Computed values

Within DFT-PBEsol, the (100) surface plane of Co2 Ga5 La1 in Immm, No. 71 (9.9 Å film) is found to have an E_vac − EF of 4.3 eV.
Within DFT (r2SCAN), the (100) surface plane of Co1 Cr1 Rh2 in I4/mmm, No. 139 (3.7 Å film) is found to have an E_vac − EF of 4.7 eV.
Within GAM, the (010) surface plane of Hf1 N5 Sc4 in Immm, No. 71 (4.5 Å film) is found to have an E_vac − EF of 2.7 eV.
The (010) surface of Sc5HfZn6 in Cmmm (7.0 Å film) was studied in hybrid DFT (HSE06), where its E_vac − EF equals 3.9 eV.
A free-standing 2D crystal of Te8 Ti1 W1 Zr2 in C2/m, No. 12 (1 layer) was studied in hybrid DFT (HSE06), where its E_vac − EF equals 4.8 eV.
The (110) surface of Fe2CoPt2Ni in P4mm (5.6 Å film) was studied in DFT (r2SCAN), where its E_vac − EF equals 4.9 eV.
Within SCAN+rVV10, the (110) surface plane of rutile MoO2 in P42/mnm, No. 136 (13.9 Å film) is found to have an E_vac − EF of 5.7 eV. In the lab, MoO2 (P21/c) shows a work function of 5.9 eV (photoemission spectroscopy).
Within SCAN+rVV10, the (100) surface plane of Mg2 Pt1 Si1 Sr1 in I4mm, No. 107 (4.4 Å film) is found to have an E_vac − EF of 2.5 eV.